Computed values

* Ru(10$\bar{1}$5): cyclo[CH(O)CHCHCHCHCH]* → cyclo[CCHCH(O)CHCHCH]* + H*: harmonic transition-state theory on rev-vdW-DF2 (remark: this method missed its lab check on barriers) log10 of the forward rate constant in s⁻¹ (200 °C) 7.3, log10 of the forward rate constant in s⁻¹ (300 °C) 8.3, log10 of the forward rate constant in s⁻¹ (400 °C) 9.0, log10 of the backward rate constant in s⁻¹ (300 °C, per site at unit coverages) 7.2
* reaction C$_2$H$_5$* + O* → C$_2$H$_4$* + OH* on the Mo(110) surface: harmonic transition-state theory on optB88-vdW//rev-vdW-DF2 (remark: the same calculation in rev-vdW-DF2 missed its lab check on barriers) log10 of the forward rate constant in s⁻¹ (200 °C, per site at unit coverages) 0.4, log10 of the forward rate constant in s⁻¹ (300 °C, per site at unit coverages) 2.6, log10 of the forward rate constant in s⁻¹ (400 °C, per site at unit coverages) 4.2, log10 of the backward rate constant in s⁻¹ (300 °C, per site at unit coverages) 7.8